* zinc and titanium co-doped GaN, hexagonal BN-like polymorph with planarity enforced, 8.33% and 8.33% of cation sites respectively, σ = 0, single SQS configuration, Ga40Zn4Ti4N48: LDA (remark: not checked against measurements) lattice constant a 3.294 Å, lattice constant c 4.637 Å